Computed values

According to CCSD(T) (Psi4, basis: cc-pV(T+d)Z), an isolated H2(H3SiO)Si–OSiH3 molecule has a reaction energy with a CF radical of -1.801 eV. According to MP2 (Psi4, basis: cc-pwCVTZ, core: correlated), an isolated HF2Si–OSiF3 molecule has a reaction energy with a CF radical of -1.208 eV.